## Zn3S2Se (P21), As_S (site 1 of 2), site fraction 1/8
PET-OMat-S (machine-learned potential) results
substitution energy: 2.1 eV

## Ba3In2O5F2 (I4/mmm), Pb_In, site fraction 1/4
PET-OMat-S (machine-learned potential) results
substitution energy: 2.0 eV

## zirconium tin sulfide ZrSnS4 (P-3m1), Cl_S (site 2 of 4), site fraction 1/24
PBE+D3(BJ) results
substitution energy: -0.1 eV

## Ga2Al5As5Sb2 (Cm), Sn_Al (site 1 of 5), site fraction 1/15
r2SCAN results
remark: doubtful
substitution energy: 1.7 eV

## Sc2InGaO6 (R3), Ge substituting for In, 1 in 4
PBEsol results
substitution energy: 1.6 eV

## ordered W0.5Mo0.5SSe (P-6m2), Cr_Mo, site fraction 1/4
LDA results
remark: doubtful: it includes the strain energy of another functional's geometry
substitution energy: 1.0 eV

## tungsten mononitride (P3m1), C_N, (0001)-oriented, in-plane biaxial strain of +1.2%, 1 of 18 sites doped
AM05 results
remark: doubtful: it includes the strain energy of another functional's geometry
substitution energy: -0.3 eV

## α-tungsten disilicide, Ta_W, site fraction 1/9
MACE-MPA-0 (machine-learned potential) results
substitution energy: -0.1 eV